DFT results

* Ba2ZnO2I2 (C2/m), on the lattice of Sr2ZnO2I2: HSE06+BSE E_b^exc of the direct-exciton ground state 0.433 eV, n_BSE(589 nm) 2.289
* RbKGaF5 (Pmmm): HSE06+BSE E_b^exc of the direct-exciton ground state 2.217 eV, lowest bright exciton energy 6.351 eV, n_BSE(589 nm) 1.469